1. osbornite (TiN), uniaxial strain ε = +2% along [111]: RPBE density of states N(E) averaged over approximately E_F ± 0.2 eV 0.452 states/eV per atom, ⟨v_F⟩ 6.626 10⁵ m/s, free-carrier plasma energy averaged over all directions 7.404 eV, in-plane Drude plasma frequency 7.484 eV, c-axis Drude plasma frequency 7.241 eV, direction-averaged resistivity scaling figure of merit (ρ_0λ) 6.184 10⁻¹⁶ Ω m²; vs experiment: unstrained TiN (Fm-3m): plasma energy = 7 eV